PBE+U predicts that MgCoPtO4 (Imma, orthorhombic) has a magnetic moment of 0.00 μB per atom. MACE-MPA-0 (machine-learned potential) predicts that scandium aluminate (P4/mbm, tetragonal) has a lowest ω_opt(Γ) (< 0 if imaginary) of -187.5 1/cm. PET-OMat-S (machine-learned potential) gives epsilon-nickel nitride (+2% biaxial strain in the (0001) plane, other dimensions held) a strain energy of 10.04 meV per atom and an average in-plane stress (tensile positive) of 7.726 GPa. PET-OMat-S (machine-learned potential) gives PdNi3Ge2Si2 (Pm, monoclinic) a formation enthalpy of -0.39 eV per atom.